Computed values

When Ga5AlP6 [C222] (-1.2% biaxial strain in the (001) plane) is calculated with PBEsol+D3(BJ), the reciprocal of the direction-averaged inverse hole effective mass is 0.240 m_e, the strain energy per atom is 2.612 meV per atom and the average in-plane stress (tensile positive) is -1.711 GPa. When CdZnSiO₄ [Imma, no. 74] is calculated with SevenNet-0 (machine-learned potential), the lowest zone-centre optic mode frequency (negative when imaginary) is -28.32 cm-1. When MoOS [F4̄3m, no. 216] (sheared by +1.8% between the [001] and [110] axes) is calculated with SCAN, the total magnetic moment per atom is 0.67 Bohr magnetons per atom. We ran optB88-vdW on HfPtSi [F4̄3m, no. 216] and found that its lowest zone-centre optic mode frequency (negative when imaginary) is 176.5 cm-1. When RhCo [R3̄m, no. 166] (at 4 gigapascals) is calculated with PBEsol, the average volume per atom is 12.1 Å3/atom. We ran MACE-MPA-0 (machine-learned potential) on CaAgZn2 [Fm-3m] and found that its G_VRH is 5.41 GPa, its E_VRH is 15.57 GPa, its stiffness matrix element C11 is 48.49 GPa, its stiffness matrix element C12 is 40.33 GPa, its stiffness matrix element C44 is 6.53 GPa and its Poisson's ratio (Hill) is 0.440. We ran LDA+U on a two-dimensional structure of ScCl₃ (scandium chloride) and found that its electron effective mass m* is 1.68 m_e. When WFe [Cmmm, no. 65] ((001)-plane biaxial strain: -3.6%) is calculated with LDA, the total magnetic moment per atom is 0.00 Bohr magnetons per atom.